DFT results

When In₄ZrMg₂ (I4/mmm, tetragonal) is calculated with r2SCAN+rVV10, the formation energy per atom is -0.26 eV per atom.

We ran r²SCAN on InGa2P3 (Cc) and found that its formation energy per atom is -0.46 eV per atom.